r²SCAN + spin-orbit coupling gives monoclinic AcCrO₄F [C2/m, monoclinic] a valence-band spin splitting Δ_v of 0.00 meV, a linear-in-k valence-band spin-splitting parameter of 0.00 eV Å, a conduction-electron spin splitting of 0.00 meV and a spin-splitting coefficient α for conduction electrons of 0.00 eV Å. r²SCAN + spin-orbit coupling predicts that monoclinic WO₂IBr [Cc, monoclinic] has a valence-band spin splitting Δ_v of 2 meV, a linear-in-k valence-band spin-splitting parameter of 0.07 eV Å, a conduction-electron spin splitting of 0.00 meV and a spin-splitting coefficient α for conduction electrons of 0.11 eV Å.